compound	symmetry	case	method	area fraction of {001} facets in the Wulff shape [%]
YHg2	P6/mmm	face: (0 0 1)	DFT (r2SCAN)	0.0
AgSn4Se5	I4/m	-	r²SCAN+rVV10	21
HfTa2Ge	No. 86	face: (0 0 1)	r²SCAN+rVV10	3
Y2TiN2Se2	I41/acd	face: (0 0 1)	DFT (r2SCAN)	75
BaCd2WN4	I-42m	face: (0 0 1)	DFT (r2SCAN)	7
Li4RhH5	I4/m	face: (0 0 1)	DFT (r2SCAN)	0.0
Ta2HS	No. 129	face: (0 0 1)	r²SCAN+rVV10	61
In4As3S	No. 121	-	r²SCAN+rVV10	0.0
Ca4LaIr2ICl	No. 140	face: (0 0 1)	DFT (r2SCAN)	42
Sc3Rh4Hg2H	No. 139	face: (0 0 1)	DFT (r2SCAN)	59
Hg2SnGeAs4	No. 82	-	r²SCAN+rVV10	0.0
NdOBr	No. 129	face: (0 0 1)	r²SCAN+rVV10	66